Calculated properties

We ran r2SCAN meta-GGA on the lead zirconium titanium oxide Pb2ZrTiO6 (R3m, no. 160) (remark: doubtful: the cell is unstable against strain in DFT) and found that its bulk modulus K is 130 GPa. As measured, PbZr0.5Ti0.5O3 (alloy) has a bulk modulus of 76 GPa (ceramic, sample possibly porous).

When MoSTe (R3m, no. 160) ((0001) biaxial strain, ε = -1.5%) is calculated with PBE+D3(BJ), the mean atomic volume is 19.9 Å³/atom.

We ran DFT (PBE) on the copper indium aluminum sulfide Cu2InAlS4 (P-3m1, no. 164) and found that its reciprocal of the direction-averaged inverse hole effective mass is 0.786 m_0, its Voigt–Reuss–Hill shear modulus is 18.35 GPa, its Hill Young's modulus EH is 50.36 GPa, its C11 is 83.80 GPa and its C12 is 34.30 GPa.

We ran Stillinger-Weber (force field) on a 2D slab of WSeTe (both in-plane lattice constants changed by +1%) (remark: without LO-TO splitting) and found that its highest Γ-point phonon frequency is 343 cm^-1.